Calculated properties

We ran DD-PBE0 on HSE06 geometries on a Ga vacancy paired with a Sn-for-Ga substitution in beta-Ga₂O₃ (C2/m) (charge 0, spin 1, on the Ga site with 4 O at a mean 1.84 Å and the Ga site with 4 O at a mean 1.84 Å, about C2h symmetry, nucleus: Sn with 6 O at 2.03 to 2.06 Å, part of the defect, 3.68 Å from the atom with the most spin) and found that its N↑ − N↓ in the atom's Voronoi cell is -0.001 electrons. We ran PBEsol ΔSCF on r2SCAN+rVV10 geometries on a Nb atom (in Cl3Nb; bonded to 3 Cl, and to 2 O of the surface) of the adsorbed product of the step O-H* + O-NbCl4* → (O)2NbCl3* + HCl (earlier: NbCl5 binds at O-H and loses Cl as HCl) on SiO₂ (amorphous, 4.1 surface OH per nm²) (at a coverage of 0.69/nm²) (remark: its lab check passed, but had no case like this; one small patch, and a learned potential made the glass; the surface is metastable, as it has a lower form; its calibration, in a metal, may not carry over; the product may have lower forms; less sure, as electrons probably drifted into a level that the hole pulls down; less sure for a transition metal in a compound) and found that its Nb 3d5/2 core-level binding energy (CLBE, from the surface's pre-adsorption vacuum level, aligned to one measured peak) is 213.52 eV. When an ordered monolayer of the thiol C11H24S (R-SH → RS* + ½ H2, R = undecyl) on clean Ir(111) single-crystal surface (5.24 molecules per square nanometre, with 1 in the computational cell) is calculated with rev-vdW-DF2 (remark: not checked against measurements), the work function of the unfunctionalized surface is 5.79 eV. When one H atom on free-standing graphene with one divacancy (V2) is calculated with r2SCAN+rVV10 (remark: r2SCAN+rVV10 missed the one such barrier measured; only between two bound sites, not for getting free; leaving the opening costs more), the penetration barrier relative to the lowest-energy binding site is 0.41 eV. We ran DFT-r2SCAN on an O atom (bonded to 3 Ga; 2.64 Å from the defect) at an O vacancy (charge +2; the missing O was bonded to 2 Ga and 1 Zn; nearest metals Zn at 1.9 Å, Ga at 2.5 Å, Ga at 2.8 Å, Ga at 2.8 Å and Ga at 3.2 Å) in a-Ga-Zn-O (cation ratio Ga:Zn = 2:1) (remark: not checked against measurements; a learned potential made the glass; without the cell's charged background, about 0.2 eV higher per unit of positive charge; with the core hole its sign may differ) and found that its initial-state ΔBE(O 1s) vs. the O mean in the defect-free film is 0.74 eV and its initial-state oxygen 1s core-electron binding energy minus that of the same atom without the defect is 0.28 eV. We ran DFT-r2SCAN on Al3Sc (Pm-3m) (L12 structure, in uniaxial strain normal to (110), lateral lattice held) and found that its energy relative to the unstrained structure at 1.2% tensile strain is 1.5 meV atom⁻¹, its energy relative to the unstrained structure at 3% tensile strain is 9.1 meV atom⁻¹, its energy relative to the unstrained structure at 6% tensile strain is 32.6 meV atom⁻¹, its energy relative to the unstrained structure at 9% tensile strain is 65.1 meV atom⁻¹, its energy relative to the unstrained structure at 12% tensile strain is 101.9 meV atom⁻¹ and its energy relative to the unstrained structure at 15% tensile strain is 142.2 meV atom⁻¹. We ran DFT-r2SCAN on an O atom (bonded to 2 In and 1 Zn; to 2 In and 2 Zn without the defect; 3.09 Å from the defect) at an O vacancy (charge +2; the missing O was bonded to 2 In and 2 Zn; nearest metals In at 2.3 Å, In at 2.5 Å, Zn at 2.5 Å, Zn at 2.7 Å and Zn at 2.8 Å) in amorphous indium gallium zinc oxide with an atomic ratio of In:Ga:Zn = 5:1:3 (remark: such values missed their lab check; a learned potential made the glass; includes a lasting rearrangement of the glass) and found that its nuclear quadrupole coupling constant C_Q of ¹⁷O is 4.20 MHz and its ηQ is 0.68. We ran RPBE//r2SCAN+rVV10 on the etch step (*Si)GeF3 + HF(g) → *SiH + GeF4(g) (HF breaking the last Ge-Si back bond; once the site has reacted with 2 HF) on Si0.5Ge0.5(100)-(2×1), with one H on each dimer atom (at the Ge that starts bonded to F at 1.73, F at 1.75, F at 1.75 and Si at 2.39 Å, whose 2.39 Å bond breaks, 1.22 nm² cell) (remark: r2SCAN+rVV10 missed its lab check on barriers; one random arrangement of the alloy) and found that its Ea (from the adsorbed state) is 2.17 eV and its barrier height relative to the separated reactants is 2.03 eV. We ran HISS on near-interface Ga vacancy in a pseudomorphic Al₀.₂₅Ga₀.₇₅N/GaN(0001) heterostructure (d = 1.0 Å from interface 1 into GaN, (0001) Ga-face of GaN abutting Al₀.₂₅Ga₀.₇₅N, NN: 4 N) (remark: one site in one model; a metastable level in HSE06; a broken-symmetry spin state; the same calculation in HSE06 missed its lab check) and found that its energy of the +1/0 transition level relative to the valence-band edge of GaN is 1.33 eV. When an O vacancy with added N near the SiO₂/Si(001) interface (model 2) (z = 0.8 Å into Si, with z = 0 at interface 1) is calculated with DFT-r2SCAN (remark: one site in one model; one charge is only metastable; includes a wider rearrangement of the stack; its depth differs with its charge; the same calculation in HSE06 missed its lab check), the E(0/-1) − EV, with EV of Si is 0.85 eV. When an O atom (bonded to 2 In and 1 Ga at 1.92 to 2.13 Å) (the higher in coupling of 2 such) in amorphous In-Ga oxide (In:Ga = 2:1) (defect-free, quenched sample 3) is calculated with r2SCAN with semicore states (remark: such values missed their lab check; a learned potential made the glass), the nuclear quadrupole coupling constant C_Q of ¹⁷O is 4.74 MHz. When the reaction Zr(CH3)Cp2* → ZrCp2* + CH3* on Al-terminated D023-ZrAl3(110) is calculated with optB88-vdW//rev-vdW-DF2 (remark: this method puts whole depositions too far uphill), the reaction energy relative to isolated adsorbed species, without coadsorbate interactions is 0.05 eV. When a Pb-for-Mg substitution in MgAl₂O₄ spinel is calculated with r2SCAN with HSE06 band edges (remark: a further charge may be stable), the highest stable charge q is 2 e and the q_min (lowest stable charge state) is 0.00 e. When Li in an interstitial position paired with an Ag-for-Zn substitution in ZnO (charge 0, atom: Li with 3 O at 1.84 to 1.98 Å, 5 Zn at 2.42 to 2.64 Å and 1 Ag at 2.51 Å, part of the defect) is calculated with r2SCAN ΔSCF (remark: such values missed their lab check, which had only other elements), the Li 1s binding energy minus that of lithium substituting for zinc in charge state -1 is 1.75 eV, the initial-state Li 1s binding-energy shift with respect to the Li_Zn defect with charge -1 is 2.16 eV and the final-state relaxation contribution to the Li 1s BE shift (reference: Li on the Zn sublattice at charge -1) is -0.41 eV. When one impact of a neutral 25 eV Cl atom on Br-terminated Si(100)-(2×1) (one Br per dimer atom) (normal incidence, b(Br) = 0.93 Å and b(Si) = 0.70 Å, with Br 2.1 Å above the top and Si at it, Ts = 0 K) is calculated with r2SCAN+rVV10 on r2SCAN geometries (remark: not checked against measurements; one trajectory, not a mean), the lasting energy change of the relaxed slab holding the Cl and whatever left it, at rest, relative to the untouched slab and the free projectile is 3.04 eV. We ran rev-vdW-DF2 on an ordered monolayer of the thiol C10H5F17S (R-SH → RS* + ½ H2, R = 1H,1H,2H,2H-perfluorodecyl) on clean Ni(111) single-crystal surface (3.21 molecules per square nanometre, with 1 in the computational cell) (remark: this kind of calculation missed its lab check; such tilts were far too large) and found that its chain tilt angle from the surface normal is 43 deg. When Y on Zr's site next to interstitial H in monoclinic ZrO2 (P21/c) (charge -1, spin 1/2, about C1 symmetry, nucleus: O with 4 Zr at 2.15 to 2.29 Å, 2.15 Å from the atom with the most spin) is calculated with DFT-HSE06 (remark: this charge is never the stable one), the ¹⁷O hyperfine coupling (Axx + Ayy + Azz)/3 is 0.89 MHz, the ¹⁷O anisotropic HFCC A_aniso (A∥ = A_iso + 2A_aniso) is -6.51 MHz, the quadrupolar coupling constant χ of oxygen-17 is -0.34 MHz, the quadrupolar asymmetry parameter ηQ is 0.73, the N↑ − N↓ in the atom's Voronoi cell is 0.075 electrons and the spin-up minus spin-down p occupation in the atom's PAW sphere is 0.016 electrons. We ran r2SCAN with a full core hole on an O atom (neighbours Ga at 1.81 Å (which has 4 O), Zn at 1.89 Å (4 O), Ga at 1.90 Å (3 O); 2.96 Å from the defect) at an O vacancy (charge 0; the missing O was bonded to 1 Ga and 2 Zn; nearest metals Ga at 1.5 Å, Zn at 1.8 Å, Zn at 2.1 Å, Ga at 2.8 Å and Ga at 3.3 Å) in amorphous Ga-Zn oxide (Ga:Zn = 1:1) (1 eV broadening, energy scale calibrated to ZnO's measured peak) (remark: such values missed their lab check; a learned potential made the glass) and found that its leading-edge position of the O K-edge XAS at σ_abs = 0.25 Mb is 532.22 eV, its absorption-weighted mean photon energy ⟨E⟩ at the O K edge from 528 to 548 eV is 538.89 eV, its position of the 1st of 3 absorption peaks at the O K edge is 535.6 eV, its O K-edge absorption peak energy (2nd of 3 peaks) is 539.3 eV and its energy of the 3rd of 3 absorption maxima at the oxygen K edge is 546.5 eV. We ran G0W0@ωB97X-D3(BJ)//ωB97X-D3(BJ) on gaseous FeCl3 (name: iron trichloride) (remark: not checked against measurements) and found that its binding energy of occupied level 13, counted from the highest, with levels of like energy grouped is 16.9 eV, its binding energy of occupied level 14, counted from the highest, with levels of like energy grouped is 25.2 eV and its binding energy of occupied level 15, counted from the highest, with levels of like energy grouped is 25.7 eV. When the 36 In atoms in amorphous indium gallium zinc oxide with an atomic ratio of In:Ga:Zn = 2:1:1 (quenched sample no. 8, free of defects) is calculated with LAK on r2SCAN geometries (remark: such values missed their lab check, which had only other elements; a learned potential made the glass), the site-averaged absolute value of C_Q for ¹¹⁵In (all In sites) is 181 MHz, the mean indium-115 quadrupolar coupling magnitude C_Q for the 8 atoms with 5 oxygen nearest neighbours is 185 MHz and the mean indium-115 quadrupolar coupling magnitude C_Q for the 25 atoms with 6 oxygen nearest neighbours is 178 MHz. When hydrogen loss from adsorbed SiH₃F (SiH₃F* → SiH₂F* + H*) on the Ni/Si-terminated NiSi(010) slab with bulk axes b < a < c is calculated with harmonic transition-state theory on rev-vdW-DF2 (remark: this method missed its lab check on barriers; the barrier may be too low, as DFT didn't follow the whole path), the log10 of the forward rate constant in s⁻¹ at 200 °C is 12.1, the log10 of the forward rate constant in s⁻¹ at 300 °C is 12.3, the log10 of the forward rate constant in s⁻¹ at 400 °C is 12.4 and the common logarithm of the reaction probability per molecule striking the surface from the gas at 300 °C is 0.0. We ran DD-RSH-CAM on a K-for-In substitution in ordered In₀.₅Al₀.₅P (P4̄m2) and found that its minimum K–P interatomic distance in charge state +1 is 2.91 Å, its magnitude of the K displacement from its lattice site for defect charge +1 is 0.98 Å, its minimum K–P interatomic distance in charge state 0 is 2.85 Å, its magnitude of the K displacement from its lattice site for defect charge 0 is 0.99 Å, its minimum K–P interatomic distance in charge state -1 is 2.79 Å and its magnitude of the K displacement from its lattice site for defect charge -1 is 0.55 Å. We ran PBEsol on HSE06 geometries on an O self-interstitial paired with a Si-for-Hf substitution in ordered Hf₀.₅Zr₀.₅O₂ (Pc) (ferroelectric orthorhombic phase with alternating (001) planes of Hf and Zr, q = +1, S = 1/2, near-C1 symmetry) (remark: this charge is never the stable one) and found that its N↑ − N↓ summed over all Hf atoms is 0.01 electrons, its N↑ − N↓ summed over all O atoms is 0.99 electrons, its N↑ − N↓ summed over all Si atoms is 0.00 electrons and its N↑ − N↓ summed over all Zr atoms is 0.00 electrons. When dissociation of Al(Me-amd)(CH₃)* into Al(CH₃)* and Me-amd* on Co(0001) (Me-amd: N,N'-dimethylacetamidinate) is calculated with RPBE//rev-vdW-DF2, the ETS − EIS, with the adsorbed reactant as initial state is 0.41 eV. When acid hydrolysis of the Si-C bond of SiF₃-CH₂NH₂ by H₃O⁺ in water (cluster model of an as-deposited or plasma-treated low-k film) (extra explicit waters: 3, etchant: 1 M, mechanism: associative) is calculated with B3LYP-D4/C-PCM (remark: this method missed its lab check), the Gibbs free energy increase at 25 °C between the two points that define the ωB97M-V barrier is 146.9 kJ/mol. We ran RPBE//r2SCAN+rVV10 on the reaction O-GaMe2* + H2O → O-GaMe(OH)* + CH4 (co-reactant's ligand exchange; following O-H* + GaMe3 → O-GaMe2* + CH4; the grafted Ga is bonded to one O and one OH of the surface) on hydroxylated α-Al₂O₃(0001) slab carrying 15.3 bridging OH groups per square nanometre (computational cell spanning 1.37 nm^2) (remark: not checked against measurements; includes a rearrangement of the surface) and found that its energy of adsorption of the unreacted species (exothermic taken as negative) is -0.24 eV. When an O atom (bonded to 3 In and 1 Zn at 2.05 to 2.57 Å) in a-In-Zn-O (cation ratio In:Zn = 2:1) (quenched sample no. 4, free of defects) is calculated with r2SCAN with semicore states (remark: such values missed their lab check; a learned potential made the glass), the nuclear quadrupole coupling constant C_Q of ¹⁷O is -3.30 MHz. We ran TASK on C on O's site near the interface of amorphous SiO2 on β-Ga2O3(-201) (3.2 Å into β-Ga₂O₃ from interface 1) (remark: one site in one model; a metastable level in HSE06; includes a wider rearrangement of the stack; an unsure charge correction; its depth differs with its charge; the same calculation in HSE06 missed its lab check) and found that its ε(+6/+5) above the β-Ga₂O₃ valence band maximum is 2.81 eV. When a bilayer of PtSSe (S-Pt-Se from the bottom) on SnS2 in AbC BcA stacking (sites lettered from the bottom, anions in capitals, strained to a common lattice) is calculated with r2SCAN+rVV10 (remark: not checked against measurements), the total energy relative to the AbC AbC-stacked bilayer is 1.03 meV per unit cell, the interlayer gap Δz between the interfacial atomic planes is 2.982 Å, the potential step (top vacuum minus bottom vacuum) is 663.4 mV, the in-plane rigid-layer mode frequency is 18.0 cm^-1, the interlayer breathing mode frequency in the rigid-layer approximation is 31.4 cm^-1 and the interlayer charge transfer (electrons moved from the lower to the upper layer) is 1.31 ×10¹² cm⁻². We ran r2SCAN+rVV10 on an isolated sulfur atom on freestanding graphene with a one-ring, six-atom nanopore whose 6 rim carbons are replaced by nitrogen (remark: barely checked against measurements) and found that its energy of the deepest site relative to adsorption on the pristine sheet is -1.21 eV. We ran RPBE on an O vacancy near the interface of SiO2 on the polar faces of 4H-SiC (3.5 Å into the amorphous SiO2 from interface 1, the Si face, (0001), of 4H-SiC against SiO2, total charge 0, reaction: Si-Si + a free H atom → Si• + H-Si, or a bridge of H) (remark: one path at one site in one model; the products have a lower arrangement; not checked against measurements) and found that its ETS − EFS is 1.88 eV. We ran LC-ωPBE-D3(BJ)/SMD//B3LYP-D4 on the aqueous cleavage of the Si-H bond of Si(SiH3)2F-H (a cluster model of silicon) by OH⁻ with N(CH3)4⁺ (3 further explicit waters, etchant at 1 mol/L, its parts already together, an alternative to the lowest path found, associative path) (remark: this method missed its lab check; rough, as a constrained structure stands in for a saddle) and found that its Gibbs free energy barrier at 25 °C (largest rise from the reactants or any preceding minimum) is 57.1 kJ/mol.